DFT results

Bi₅Si₃ (Pm3̄m) by revPBE (remark: doubtful: it includes the strain energy of another functional's geometry) -> energy of mixing from Si and Bi in the Pm-3m structure 292.7 meV/atom